Computed values

Compound, Space group, Method, Result
GaIn2PAs2, "I-4m2, No. 119", PBE+D3(BJ), ΔHf -0.21 eV per atom
SnSi4CGe4, "R3m, No. 160", DFT (PBEsol), average volume per atom 20.9 Å³/atom